Computed values

[r²SCAN] YAlSiO5 (Pbam): mass density = 4.65 g/cm3, energy relative to competing phases = 33 meV atom⁻¹, energy of cohesion = 6.73 eV/atom